Calculated properties

1. MgZn2O3 (Cm), +2% uniaxial strain along [010]: GGA-PBE unit-cell parameter a 11.86 Å, b 3.363 Å, lattice parameter c 7.692 Å, ρ_calc 4.537 g/cm³, average nearest-neighbor distance 1.999 Å, distance from zinc to the closest atom in its first coordination shell 2.001 Å
2. Ga2RuMn (#123): MS2 total magnetic moment per atom 0.7 Bohr magnetons per atom
3. ZnSnS2 (#99), at 2 GPa: LDA (remark: doubtful) density of states within about 0.4 eV of the Fermi energy 0.216 states/eV per atom
4. cubic Laves phase V2Zr, +1% biaxial strain in the (110) plane: GGA-PBE density of states within about 0.2 eV of the Fermi energy 1.874 states/eV per atom
5. InCuPt (#216): r²SCAN density of states within about 0.2 eV of the Fermi energy 0.384 states/eV per atom, mean magnitude of the group velocity on the Fermi surface 10.07 10⁵ m/s
6. InVAs (#5): GGA-PBEsol average volume per atom 18 Å3/atom
7. TiOCl, free-standing 2D crystal: r²SCAN density of states within about 0.2 eV of the Fermi energy 0.484 states/eV per atom
8. SnInLiO4 (#26): GGA-PBEsol computed band-gap energy 0.3 eV